DFT results

With r2SCAN+rVV10, we obtain for calcium- and hafnium-codoped wurtzite AlN, with 4.17% and 4.17% of cation sites occupied, respectively (zero stress, single Al44Ca2Hf2N48 SQS, homogeneous polarization switching via the nonpolar h-BN-like phase) (remark: not checked against measurements) a ferroelectric switching barrier of 202.8 meV per formula unit, a ΔE between final and initial polarization states, E_final − E_initial, with dopants kept on their original sites of 6.7 meV per formula unit and a spontaneous polarization Ps (half the switched charge along c) of 128.6 μC/cm².
Calculations on the band of the antisymmetric O-H stretch of hydrogen-bonded OH2 bonded to Zn (4 modes per cell) on hydroxylated wurtzite ZnO(10-10), with 3.0 terminal OH, 3.0 bridging OH and 3.0 H2O per nm² (1.3 nm² cell) with PBEsol yield an average length of the stretching bonds of 1.029 Å.
Calculations on interfacial Sn at coincident Mo(001)/TiN(001) (most stable site, solute coverage 1 atom per 0.79 nm², 8:9 coincidence cell, 45° rotation, TiN strained -0.7% and -0.7%) with r²SCAN (remark: an idealized interface, with no sites tried inside the TiN) yield a d_min(Sn-Mo) at the Sn solute of 2.75 Å, a d_min(Sn-Ti) at the Sn solute of 2.79 Å, a d_min(Sn-N) at the Sn solute of 3.36 Å, a Bader charge of the Sn solute of -0.51 e and a tin solute atomic volume from Voronoi analysis of 17.4 Å^3.
Calculations on the gas-phase reaction SnCl2(PMe3) → SnCl2 + PMe3 with PBE0-D3(BJ) (remark: not checked against measurements) yield an enthalpy of bond dissociation at 298 K of 115.6 kJ/mol and a molar reaction entropy Δ_rS_m at 298 K and 1 bar of 154 J/(mol K).